Calculations on the Ba-Rh-In compound Ba2RhIn2 [C2/m] with r²SCAN yield a G-modulus of 12.5 GPa, a Young modulus of 33.2 GPa, a Poisson's ratio ν of 0.33, a ρ of 6.23 g/cm3, a K of 30.6 GPa and a universal elastic anisotropy (AU) of 1.2.

With r²SCAN, we obtain for the Zr-Mn-Ga compound Zr6MnGa2 [P-62m] a G-modulus of 41.6 GPa, a Young modulus of 109 GPa, a Poisson's ratio ν of 0.31, a ρ of 6.76 g/cm3, a K of 96.4 GPa and a universal elastic anisotropy (AU) of 0.84.

Calculations on the Zr-Ru-Ir-Sn compound ZrRuIrSn [I-4m2] with r²SCAN yield a G-modulus of 96.7 GPa, a Young modulus of 252 GPa, a Poisson's ratio ν of 0.30, a ρ of 12.3 g/cm3, a K of 211 GPa and a universal elastic anisotropy (AU) of 0.28.

Calculations on the Ta-Mo-Pt compound Ta4Mo3Pt [Pmmm] with r²SCAN yield a G-modulus of 98.4 GPa, a Young modulus of 261 GPa, a Poisson's ratio ν of 0.32, a ρ of 15.1 g/cm3, a K of 247 GPa and a universal elastic anisotropy (AU) of 0.26.

With r²SCAN, we obtain for Y4GeAs3 [Pm-3m] a G-modulus of 47.3 GPa, a Young modulus of 118 GPa, a Poisson's ratio ν of 0.25, a ρ of 5.46 g/cm3, a K of 78.8 GPa and a universal elastic anisotropy (AU) of 0.82.

With r²SCAN, we obtain for AgZnPS4 [Pna2_1] a G-modulus of 21.5 GPa, a Young modulus of 55.1 GPa, a Poisson's ratio ν of 0.28, a ρ of 3.77 g/cm3, a K of 41.2 GPa and a universal elastic anisotropy (AU) of 0.21. In experiments on AgZnPS4 (Pna21), the density is 3.829 g/cm³ (orthorhombic, calculated from X-ray cell).

Calculations on HfZrTiNi2Pd2As4 [Pm] with r²SCAN yield a G-modulus of 65.6 GPa, a Young modulus of 171 GPa, a Poisson's ratio ν of 0.30, a ρ of 8.67 g/cm3, a K of 141 GPa and a universal elastic anisotropy (AU) of 0.11.

With r²SCAN, we obtain for Y7ScO12 (yttrium scandium oxide) [C2/c] a G-modulus of 67.3 GPa, a Young modulus of 176 GPa, a Poisson's ratio ν of 0.31, a ρ of 4.91 g/cm3, a K of 151 GPa and a universal elastic anisotropy (AU) of 0.09.

Calculations on LaYNi2P2 (lanthanum yttrium nickel phosphide) [P-3m1] with r²SCAN yield a G-modulus of 58.8 GPa, a Young modulus of 152 GPa, a Poisson's ratio ν of 0.29, a ρ of 6.29 g/cm3, a K of 121 GPa and a universal elastic anisotropy (AU) of 0.13.

Calculations on LaSiB [P-6m2] with r²SCAN yield a G-modulus of 100 GPa, a Young modulus of 234 GPa, a Poisson's ratio ν of 0.16, a ρ of 5.65 g/cm3, a K of 116 GPa and a universal elastic anisotropy (AU) of 0.23.

Calculations on the Fe-Ni-Pd compound Fe2Ni5Pd2 [C2/m] with r²SCAN yield a G-modulus of 81.4 GPa, a Young modulus of 215 GPa, a Poisson's ratio ν of 0.32, a ρ of 9.57 g/cm3, a K of 199 GPa and a universal elastic anisotropy (AU) of 0.96.

With r²SCAN, we obtain for the Co-Ni compound CoNi4 [I4/m] a G-modulus of 100 GPa, a Young modulus of 261 GPa, a Poisson's ratio ν of 0.30, a ρ of 9.25 g/cm3, a K of 219 GPa and a universal elastic anisotropy (AU) of 1.4.